DFT results

## IrRuNi₂Cu₄Al₈ (Immm)
PBE results
mean distance from Ir to its 14 nearest neighbours: 2.751 Å